First-principles data

Sr3Ru4Ga4 (I-43m) by r2SCAN → shortest Ru–Ga distance 2.48 Å, shortest Sr–Ga distance 3.20 Å
SmAg(C2O4)(SO4)·2H2O (P21/c) by r²SCAN+rVV10 → shortest H–O distance 0.97 Å, shortest C–O distance 1.24 Å, shortest S–O distance 1.46 Å, shortest Ag–O distance 2.25 Å, shortest Sm–O distance 2.39 Å
Sr2Ca (I4/mmm) by r2SCAN → shortest Sr–Ca distance 4.11 Å
Y5CoSe4 (I4/m) by r2SCAN → shortest Y–Co distance 2.59 Å, shortest Y–Se distance 2.88 Å
Y10In3Bi3 (P-62m) by r2SCAN → shortest Y–In distance 3.10 Å, shortest Y–Bi distance 3.11 Å
Zr4C2S (R-3m) by r2SCAN → shortest Zr–C distance 2.30 Å, shortest Zr–S distance 2.69 Å
LiPt2CdH (P4/mmm) by r2SCAN → shortest Pt–H distance 1.99 Å, shortest Li–H distance 2.02 Å, shortest Li–Cd distance 2.81 Å
LaMg6Ag6 (Immm) by r2SCAN → closest Ag–Ag contact distance 2.77 Å, shortest Mg–Ag distance 2.82 Å, closest Mg–Mg contact distance 2.98 Å, shortest La–Mg distance 3.32 Å
MgNiPdF6 (P42nm) by r²SCAN+U → shortest Mg–F distance 1.99 Å, shortest Ni–F distance 2.01 Å, shortest Pd–F distance 2.15 Å
AgCuZrTe3 (C2/m) by r²SCAN+rVV10 → shortest Cu–Te distance 2.58 Å, shortest Ag–Te distance 2.75 Å, shortest Zr–Te distance 2.78 Å
Y6Co2Te (Immm) by r2SCAN → closest Co–Co contact distance 2.22 Å, shortest Y–Co distance 2.71 Å, shortest Y–Te distance 3.08 Å
LaTiOSe2 (C2/m) by r2SCAN → shortest Ti–O distance 1.96 Å, shortest La–O distance 2.45 Å, shortest Ti–Se distance 2.60 Å